At the HSE06 level, the (11$\bar{2}$0) facet of rhombohedral Cs$_{3}$K$_{2}$AuAs$_{2}$ (R$\bar{3}$m, no. 166) (6.0 Å thick) (remark: doubtful: it includes the strain energy of another functional's geometry) shows a surface formation energy of 0.2 J/m^2. According to HSE06, the (110) facet of tetragonal TiNiAg (I4mm, no. 107) (8.9 Å thick) (remark: doubtful: it includes the strain energy of another functional's geometry) has a surface formation energy of 1.7 J/m^2.